An O atom (bonded to 4 In; 3.23 Å from the defect) at an O vacancy holding one H (charge +1; as H on metal; the missing O was bonded to 1 In, 2 Ga and 1 Zn; nearest metals Ga at 1.8 Å, Zn at 1.8 Å, In at 2.2 Å, Ga at 2.9 Å and In at 3.7 Å) in amorphous indium gallium zinc oxide with an atomic ratio of In:Ga:Zn = 2:1:1 was studied in r²SCAN (remark: not checked against measurements; a learned potential made the glass; without the cell's charged background, about 0.2 eV higher per unit of positive charge; with the core hole its sign may differ), where its initial-state chemical shift of the O 1s binding energy from its mean in the defect-free film equals 0.12 eV and its O 1s binding energy shift without final-state effects, relative to the same atom in the absence of the defect equals -0.14 eV.

Within HSE06 ΔSCF on r2SCAN+rVV10 geometries, a surface Si atom (bonded to 3 Ge, and to Cl of the adsorbate; 0.5 Å below the adsorbate-free surface's top heavy atom) beside reacted BCl3 (split into BCl2 (on Ge) and Cl (on Si)) on (100)-oriented Si₀.₅Ge₀.₅ with a bare surface (tilted dimers, p(2×2) superstructure) (coverage 0.82 × 10¹⁴ cm⁻²) (remark: its lab check passed, but had no case like this; one random arrangement of the alloy; other products may be lower) is found to have an EB(Si 2p3/2) (adsorbate-free surface E_vac = 0, calibrated to one experimental line) of 105.04 eV and a ΔBE(Si 2p3/2) vs. the substrate peak of 0.82 eV.

An O atom (bonded to 2 In and 1 Ga; 2.88 Å from the defect) at an O vacancy holding one H (charge -1; as H on metal; the missing O was bonded to 3 Ga; nearest metals Ga at 1.8 Å, Ga at 1.8 Å, Ga at 2.0 Å, Ga at 3.3 Å and Ga at 3.6 Å) in amorphous In-Ga oxide (In:Ga = 1:5) was studied in LAK on r2SCAN geometries (remark: such values missed their lab check; a learned potential made the glass; metals trap two of the electrons, and in HSE06 such forms are almost never as stable as charge +1), where its nuclear quadrupole coupling constant C_Q of ¹⁷O equals 3.93 MHz.

The reaction Zr(OiPr)4* → Zr vacancy + Zr(OiPr)4(g) at a top Zr atom (originally bonded to 6 F) on β-ZrF4(100) (1.54 nm² cell) was studied in HSE06-D3(BJ)//r2SCAN+rVV10 (remark: not checked against measurements; a state may be metastable), where its energy required for desorption of the etch product equals 3.93 eV.

Within r2SCAN ΔSCF on r2SCAN+rVV10 geometries, a C atom (in C12H30HfN3; bonded to 2 H, N and C; one of 5 alike) of the adsorbed product of the step O-H* + Hf(NEt2)4 → O-Hf(NEt2)3* + HNEt2 on (1̄11)-oriented monoclinic HfO₂ after surface hydroxylation (2.3 × 10¹⁴ terminal and 2.3 × 10¹⁴ bridging OH groups/cm²) (coverage 0.76 × 10¹⁴ cm⁻²) (remark: not checked against measurements; the product may have lower forms) is found to have a core-level C 1s binding-energy shift (relative to C bonded to 2 H, N and C in gaseous Hf(NEt2)4, a mean over 8 such atoms) of -0.12 eV, an initial-state part of the C 1s shift (relative to C bonded to 2 H, N and C in gaseous Hf(NEt2)4, a mean over 8 such atoms) of 0.65 eV and a final-state (screening) part of the C 1s shift (relative to C bonded to 2 H, N and C in gaseous Hf(NEt2)4, a mean over 8 such atoms) of -0.77 eV.

V_O near the a-Al₂O₃/1L-WSe₂ interface (within a-Al₂O₃, 4.1 Å beyond interface 1, first shell of 4 Al) was studied in HSE06+D3(BJ) (remark: one site in one model; shallow levels aren't counted; includes a wider rearrangement of the stack; a lower structure may be missing), where its charge state of lowest formation energy for EF from Ev to Ec of monolayer WSe₂ equals 2 e.

Within RPBE//r2SCAN+rVV10, the reaction InCH3(g) + H* → InH(CH3)* (insertion in a surface bond) at a surface In atom on H-terminated InN(0001) (three out of four top-layer atoms carry H, 1.30 nm² simulation cell) (remark: not checked against measurements) is found to have an adsorption energy before reaction, E(adsorbed) − E(separated) of -1.43 eV.

The sulfur-nitrogen pair (S_C–Nᵢ) in 4H-SiC (4H polytype, charge 0, spin 1/2, on the hexagonal site of C, about C1 symmetry, nucleus: Si with 4 C at 1.88 to 1.89 Å and 1 Si at 2.63 Å, 2.63 Å from the atom with the most spin) was studied in r2SCAN on HSE06 geometries (remark: this charge is never the stable one; the isotropic part lacks core polarization), where its isotropic HFCC of ²⁹Si equals 6.64 MHz and its anisotropic HF interaction constant b for ²⁹Si (defined by A∥ = a + 2b) equals -2.28 MHz.

Within GGA-PBEsol, the band of the O-H stretch of hydrogen-bonded OH bonded to two Zr (3 modes per cell) at the reacting site before the step O-H* + MoO2Cl2 → O-MoO2Cl* + HCl on hydroxylated monoclinic ZrO₂(001) (bridging OH density 7.5 nm⁻²) (computational cell 1.1 nm² in area) (remark: such values missed their lab check in r2SCAN+rVV10) is found to have an intensity-weighted mean harmonic frequency of 3313 cm^-1.

the gas-phase dissociative ionization e⁻ + SbH(tBu)2 → SbH(tBu) + tBu⁺ + 2 e⁻ was studied in r2SCAN-D4//ωB97X-D3(BJ) (remark: not checked against measurements), where its thermochemical onset at 0 K equals 8.50 eV.

Within r2SCAN+rVV10, the reaction Si-N + CH3OH → Si-OCH3 + H-N of one molecule with one Si-N bond in amorphous SiOCN with 11 at.% H (Si₄₀O₄₀N₁₈C₁₀H₁₄ model) (product, representative 1.74 Å bond, attacked Si with 2 O + 2 N neighbours, leaving N with 3 Si neighbours at 107° and 124° to the bond) (remark: the glass is a bond-switching model) is found to have an attacked-Si Bader charge of 3.21 e, a q_Bader(leaving N) of -1.99 e, a Bader charge of the molecule-derived O of -1.44 e and a Bader charge of the transferred hydrogen of 0.45 e.

Within rev-vdW-DF2, the band of the antisymmetric Al-O stretch of O bonded to three Al and Hf (mixed with the symmetric Hf-O stretch of O bonded to three Al and Hf; Al-O stretch of O bonded to three Al and Hf; one mode per cell) at the reacting site after the step HfCl4 → HfCl3* + Cl* on bare α-Al2O3(0001) (1.4 nm² cell) (remark: such values missed their lab check in r2SCAN+rVV10; other bonds also changed, which the equation doesn't show; the product may have lower forms) is found to have a band position (harmonic approximation) of 777 cm^-1.